crystal  case  method  remark  result
HfO2/SiO2 on Si0.5Ge0.5(001) strained to Si  added Cl atom (bonded to 1 Si at 2.07 Å; 0.4 Å into the amorphous SiO2 from the Si0.5Ge0.5/SiO2 interface at the channel's upper face) at a Si dangling bond (backed by one Ge, one O and one Si) with added Cl (charge 0; 0.2 Å into the Si0.5Ge0.5 from the Si0.5Ge0.5/SiO2 interface at the channel's upper face) in a stack  r2SCAN ΔSCF on HSE06 geometries  atoms' shifts narrowly missed their lab check; one small model of the interface; the alloy is an ordered stand-in  chlorine 2p3/2 core-electron binding energy (ref. Si$_{0.5}$Ge$_{0.5}$ VBM, single-line experimental calibration) 199.22 eV
hydroxylated anatase TiO$_{2}$(001) surface (4.7 terminal OH/nm²)  Cl atom (bonded to Si, and to Ti of the surface) of intact adsorbed SiH2Cl2, surface coverage 0.78 nm⁻²  HSE06 ΔSCF on r2SCAN+rVV10 geometries  its lab check passed, but had no case like this; the real surface's full reconstruction is left out; partly dissociated, with a bond stretched by over 18%  binding energy E$_{b}$ of the chlorine 2p3/2 level with respect to the vacuum level of the surface without adsorbates (calibrated to one measured line) 204.23 eV
adsorbate-free 4H-SiC(11-20) surface  Cl atom (bonded to Hf; Cl-Hf 2.32 Å) of intact adsorbed HfCl4, surface coverage 0.93 nm⁻²  r2SCAN ΔSCF on r2SCAN+rVV10 geometries  its lab check passed, but had no case like this  binding energy E$_{b}$ of the chlorine 2p3/2 level with respect to the vacuum level of the surface without adsorbates (calibrated to one measured line) 204.78 eV
bare (-111) surface of monoclinic HfO$_{2}$  Cl atom (bonded to Si; one of 3 alike) of intact adsorbed Si2Cl6, surface coverage 0.76 nm⁻²  r2SCAN ΔSCF on r2SCAN+rVV10 geometries  its lab check passed, but had no case like this; at best metastable, as a reacted form is lower  binding energy E$_{b}$ of the chlorine 2p3/2 level with respect to the vacuum level of the surface without adsorbates (calibrated to one measured line) 204.77 eV
clean NiSi(010) surface (indexed in Pnma with b as the shortest axis)  Cl atom (bonded to Si of the surface) of reacted NbCl5 (split into Cl3Nb (on Ni and Si), Cl (on Si) and Cl (on Ni and Si)), surface coverage 0.89 nm⁻²  RPBE ΔSCF on r2SCAN+rVV10 geometries  its lab check passed, but had no case like this; the thin slab distorts; the surface is metastable, as it has a lower form; other products may be lower  Cl 2p3/2 core-level binding energy (CLBE, Fermi-level reference, aligned to one measured peak) 198.35 eV
β-Si3N4(0001) with 6.0 Si-H and 6.0 NH per nm²  Cl atom (bonded to Hf; one of 4 alike) of intact adsorbed HfCl4, surface coverage 0.67 nm⁻²  PBEsol ΔSCF on r2SCAN+rVV10 geometries  its lab check passed, but had no case like this  binding energy E$_{b}$ of the chlorine 2p3/2 level with respect to the vacuum level of the surface without adsorbates (calibrated to one measured line) 204.37 eV
hydroxylated MgO(111), with 13.1 bridging OH per nm²  Cl atom (bonded to Si; accepting 2 H bonds from O; Cl-Si 2.25 Å) of intact adsorbed SiH2Cl2, coverage 1.09 per nm²  r2SCAN ΔSCF on r2SCAN+rVV10 geometries  its lab check passed, but had no case like this; at best metastable, as a reacted form is lower; a bond of the surface opens  binding energy E$_{b}$ of the chlorine 2p3/2 level with respect to the vacuum level of the surface without adsorbates (calibrated to one measured line) 201.56 eV
clean (001)-oriented C54 TiSi$_{2}$ surface  Cl atom (bonded to Ti of the surface) of reacted WCl5 (split into Cl4W (on Si and Ti) and Cl (on Ti)), surface coverage 0.64 nm⁻²  r2SCAN ΔSCF on r2SCAN+rVV10 geometries  its lab check passed, but had no case like this; the thin slab distorts; the surface is metastable, as it has a lower form; other products may be lower  Cl 2p3/2 core-level binding energy (CLBE, Fermi-level reference, aligned to one measured peak) 198.05 eV
hydroxylated (0001) surface of wurtzite ZnO with 5.6 bridging OH groups per nm²  Cl atom (bonded to Zn of the surface) of the adsorbed product of the step O-SnCl3* + H2O → O-SnCl2(OH)* + HCl (earlier: SnCl4 binds at O-H and loses Cl as HCl), surface coverage 0.92 nm⁻²  PBEsol ΔSCF on r2SCAN+rVV10 geometries  its lab check passed, but had no case like this; the slab has an unscreened polarization field; the slab's own field lowers the top's lines by roughly 0.2 eV against the substrate's; the product may have lower forms  binding energy E$_{b}$ of the chlorine 2p3/2 level with respect to the vacuum level of the surface without adsorbates (calibrated to one measured line) 201.49 eV
clean Co(0001)  Cl atom (in Cl4W; bonded to W, and to Co of the surface; one of 3 alike) of the adsorbed product of the step WCl5 → WCl4* + Cl*, surface coverage 1.19 nm⁻²  RPBE ΔSCF on r2SCAN+rVV10 geometries  its lab check passed, but had no case like this; the program warned about the relaxation's electronic state; the product may have lower forms  Cl 2p3/2 core-level binding energy (CLBE, Fermi-level reference, aligned to one measured peak) 198.70 eV
bare monoclinic ZrO2(-111)  Cl atom (bonded to Si) of intact adsorbed SiH2Cl2, coverage 0.75 per nm²  PBEsol ΔSCF on r2SCAN+rVV10 geometries  its lab check passed, but had no case like this; at best metastable, as a reacted form is lower  binding energy E$_{b}$ of the chlorine 2p3/2 level with respect to the vacuum level of the surface without adsorbates (calibrated to one measured line) 203.39 eV
AlN(10-10) with one NH$_{2}$ on each surface Al atom and one H on each surface N atom  Cl atom (bonded to Si; accepting an H bond from N; one of 2 alike) of intact adsorbed SiH2Cl2, surface coverage 1.08 nm⁻²  PBEsol ΔSCF on r2SCAN+rVV10 geometries  its lab check passed, but had no case like this; partly dissociated, with a bond stretched by over 18%  binding energy E$_{b}$ of the chlorine 2p3/2 level with respect to the vacuum level of the surface without adsorbates (calibrated to one measured line) 201.74 eV
Mo(110), with half a layer of O in threefold hollows (2×1)  Cl atom (in ClMoO2; bonded to Mo) of the adsorbed product of the step MoO2Cl2 → MoO2Cl* + Cl*, coverage 0.89 per nm²  r2SCAN ΔSCF on r2SCAN+rVV10 geometries  its lab check passed, but had no case like this; the product may have lower forms  Cl 2p3/2 core-level binding energy (CLBE, Fermi-level reference, aligned to one measured peak) 198.09 eV
clean Pd(111)  Cl atom (in Cl3Si; bonded to Si; one of 2 alike) of reacted Si2Cl6 (split into Cl3Si (on Pd), 2 × Cl (on Pd) and ClSi (on Pd)), surface coverage 0.95 nm⁻²  RPBE ΔSCF on r2SCAN+rVV10 geometries  its lab check passed, but had no case like this; other products may be lower  Cl 2p3/2 core-level binding energy (CLBE, Fermi-level reference, aligned to one measured peak) 198.31 eV
Si$_{0.5}$Ge$_{0.5}$(100)(2×1) surface with one hydrogen atom bonded to each end of every dimer  Cl atom (in BCl2; bonded to B; one of 2 alike) of the adsorbed product of the step Si-H* + BCl3 → Si-BCl2* + HCl, surface coverage 0.82 nm⁻²  r2SCAN ΔSCF on r2SCAN+rVV10 geometries  its lab check passed, but had no case like this; one random arrangement of the alloy; the product may have lower forms  binding energy E$_{b}$ of the chlorine 2p3/2 level with respect to the vacuum level of the surface without adsorbates (calibrated to one measured line) 204.61 eV
silanol-terminated SiO$_{2}$ (α-cristobalite, (101) face) with 4.9 single ≡Si–OH sites per nm²  Cl atom (bonded to Ga; accepting 2 H bonds from O) of intact adsorbed GaMe2Cl, surface coverage 0.61 nm⁻²  PBEsol ΔSCF on r2SCAN+rVV10 geometries  its lab check passed, but had no case like this  binding energy E$_{b}$ of the chlorine 2p3/2 level with respect to the vacuum level of the surface without adsorbates (calibrated to one measured line) 204.32 eV
clean Ru(0001)  Cl atom (in Cl4W; bonded to W) of reacted WCl6 (split into Cl4W (on Ru) and 2 × Cl (on Ru)), surface coverage 0.99 nm⁻²  PBEsol ΔSCF on r2SCAN+rVV10 geometries  its lab check passed, but had no case like this; other products may be lower  Cl 2p3/2 core-level binding energy (CLBE, Fermi-level reference, aligned to one measured peak) 198.19 eV
bare (100)-oriented germanium surface with asymmetric dimers in a primitive (2×2) pattern  Cl atom (in Cl3Ti; bonded to Ti; Cl-Ti 2.19 Å) of the adsorbed product of the step TiCl4 → TiCl3* + Cl*, surface coverage 0.78 nm⁻²  r2SCAN ΔSCF on r2SCAN+rVV10 geometries  its lab check passed, but had no case like this; the product may have lower forms; less sure, as electrons probably drifted into a level that the hole pulls down  binding energy E$_{b}$ of the chlorine 2p3/2 level with respect to the vacuum level of the surface without adsorbates (calibrated to one measured line) 203.88 eV
clean Ir(111)  Cl atom (bonded to 3 Ir of the surface) of the adsorbed product of the step WCl5 → WCl4* + Cl*, surface coverage 0.98 nm⁻²  r2SCAN ΔSCF on r2SCAN+rVV10 geometries  its lab check passed, but had no case like this; the product may have lower forms  Cl 2p3/2 core-level binding energy (CLBE, Fermi-level reference, aligned to one measured peak) 198.63 eV
bare α-Al2O3(1-102)  Cl atom (bonded to Al of the surface) of reacted SiMe3Cl (split into C3H9Si (on O) and Cl (on Al)), coverage 0.82 per nm²  r2SCAN ΔSCF on r2SCAN+rVV10 geometries  its lab check passed, but had no case like this; other products may be lower  binding energy E$_{b}$ of the chlorine 2p3/2 level with respect to the vacuum level of the surface without adsorbates (calibrated to one measured line) 203.02 eV
amorphous Ta2O5 with 4.7 OH per nm²  Cl atom (in AlCl2; bonded to Al; accepting an H bond from O) of the adsorbed product of the step O-H* + AlCl3 → O-AlCl2* + HCl, coverage 0.79 per nm²  r2SCAN ΔSCF on r2SCAN+rVV10 geometries  its lab check passed, but had no case like this; one small patch, and a learned potential made the glass; the surface is metastable, as it has a lower form; the product may have lower forms  binding energy E$_{b}$ of the chlorine 2p3/2 level with respect to the vacuum level of the surface without adsorbates (calibrated to one measured line) 203.14 eV
clean Si(111)-(2×2) adatom–rest-atom surface  Cl atom (bonded to Si of the surface) of reacted MoO2Cl2 (split into ClMoO2 (on Si) and Cl (on Si)), surface coverage 0.65 nm⁻²  HSE06 ΔSCF on r2SCAN+rVV10 geometries  its lab check passed, but had no case like this; the real surface's full reconstruction is left out; other products may be lower; less sure, as electrons probably drifted into a level that the hole pulls down  binding energy E$_{b}$ of the chlorine 2p3/2 level with respect to the vacuum level of the surface without adsorbates (calibrated to one measured line) 203.69 eV